Within hybrid DFT (HSE06), the gallium-fluorine pair (Ga_{Si}–F_{i}) in 4H-CSi (4H polytype, charge -1, spin 1/2, on the hexagonal site of Si, about C1 symmetry, nucleus: Ga with 3 C at 1.93 to 2.00 Å and 1 F at 1.95 Å, part of the defect, 2.51 Å from the atom with the most spin) (remark: this charge is never the stable one; the isotropic part lacks core polarization) is found to have a principal value of A(⁶⁹Ga) closest to zero of -39.1 MHz, a ⁶⁹Ga A-tensor eigenvalue of intermediate magnitude of -87.7 MHz and a ⁶⁹Ga principal hyperfine coupling constant (largest in magnitude) of -90.7 MHz.
Within hybrid DFT (HSE06), the sulfur-zinc pair (S_{O}–Zn_{Ga}) in β-Ga2O3 (C2/m) (charge 0, spin 1/2, on the Ga site with 4 O at a mean 1.84 Å and the O site with 3 Ga at a mean 1.91 Å, about Cs symmetry, nucleus: Ga with 4 O at 1.83 to 1.88 Å, 3.21 Å from the atom with the most spin, mean of 2 alike) (remark: this charge is never the stable one; the isotropic part lacks core polarization) is found to have a principal value of A(⁶⁹Ga) closest to zero of -12.6 MHz, a ⁶⁹Ga A-tensor eigenvalue of intermediate magnitude of -13.4 MHz and a ⁶⁹Ga principal hyperfine coupling constant (largest in magnitude) of -13.6 MHz.
Within hybrid DFT (HSE06), the sulfur-vacancy pair (S_{N}–V_{Ga}) in wurtzite GaN (charge -1, spin 1/2, about C1 symmetry, nucleus: Ga with 4 N at 1.93 to 1.96 Å, 1.93 Å from the atom with the most spin) (remark: the isotropic part lacks core polarization) is found to have a principal value of A(⁶⁹Ga) closest to zero of -99.0 MHz, a ⁶⁹Ga A-tensor eigenvalue of intermediate magnitude of -102 MHz and a ⁶⁹Ga principal hyperfine coupling constant (largest in magnitude) of -102 MHz.
Within hybrid DFT (HSE06), an interstitial tungsten atom in zinc-blende AsGa (charge +2, spin 1, about C3v symmetry, nucleus: Ga with 4 As at 2.40 to 2.55 Å and 1 W at 2.56 Å, 2.56 Å from the atom with the most spin) (remark: the isotropic part lacks core polarization) is found to have a principal value of A(⁶⁹Ga) closest to zero of -54.3 MHz, a ⁶⁹Ga A-tensor eigenvalue of intermediate magnitude of -54.3 MHz and a ⁶⁹Ga principal hyperfine coupling constant (largest in magnitude) of -55.3 MHz.
Within hybrid DFT (HSE06), a gold-on-gallium substitution in zinc-blende GaP (charge +1, spin 3/2, about Td symmetry, nucleus: Ga with 4 P at 2.35 to 2.37 Å, 3.85 Å from the atom with the most spin, mean of 12 alike) (remark: the ground state is unsure; the isotropic part lacks core polarization) is found to have a principal value of A(⁶⁹Ga) closest to zero of -5.23 MHz, a ⁶⁹Ga A-tensor eigenvalue of intermediate magnitude of -10.6 MHz and a ⁶⁹Ga principal hyperfine coupling constant (largest in magnitude) of -10.8 MHz.
Within hybrid DFT (HSE06), the fluorine-gallium pair (F_{O}–Ga_{Hf}) in ordered Hf0.5Zr0.5O2 (Pc) (polar orthorhombic phase, Hf and Zr in alternate (001) planes, charge -1, spin 1/2, on the O site with 2 Hf and 1 Zr at a mean 2.11 Å, about C1 symmetry, nucleus: Ga with 3 O at 1.97 to 2.00 Å, part of the defect and with the most spin) (remark: this charge is never the stable one; the isotropic part lacks core polarization) is found to have a principal value of A(⁶⁹Ga) closest to zero of 7475 MHz, a ⁶⁹Ga A-tensor eigenvalue of intermediate magnitude of 7477 MHz and a ⁶⁹Ga principal hyperfine coupling constant (largest in magnitude) of 7612 MHz.